Calculated properties

## witherite (barium carbonate) in Pnma
DFT (r2SCAN) results
vibrational free energy at 50 K: 93 meV per atom
vibrational free energy at 100 K: 91 meV per atom
vibrational free energy at 200 K: 79 meV per atom
vibrational free energy at 298 K: 59 meV per atom
vibrational free energy at 600 K: -32 meV per atom
vibrational free energy at 1000 K: -203 meV per atom

## CsNa3P4O12·4H2O in Imm2
DFT (r2SCAN) results
vibrational free energy at 50 K: 141 meV per atom
vibrational free energy at 100 K: 139 meV per atom
vibrational free energy at 200 K: 130 meV per atom
vibrational free energy at 298 K: 115 meV per atom
vibrational free energy at 600 K: 39 meV per atom
vibrational free energy at 1000 K: -107 meV per atom

## BaLa2CoS5 in I4/mcm
DFT (r2SCAN) results
vibrational free energy at 50 K: 31 meV per atom
vibrational free energy at 100 K: 26 meV per atom
vibrational free energy at 200 K: 6 meV per atom
vibrational free energy at 298 K: -25 meV per atom
vibrational free energy at 600 K: -163 meV per atom
vibrational free energy at 1000 K: -405 meV per atom

## monoclinic Nb<sub>2</sub>RbPS<sub>10</sub> in Pc
DFT (r2SCAN) results
vibrational free energy at 50 K: 46 meV per atom
vibrational free energy at 100 K: 42 meV per atom
vibrational free energy at 200 K: 26 meV per atom
vibrational free energy at 298 K: 1 meV per atom
vibrational free energy at 600 K: -116 meV per atom
vibrational free energy at 1000 K: -330 meV per atom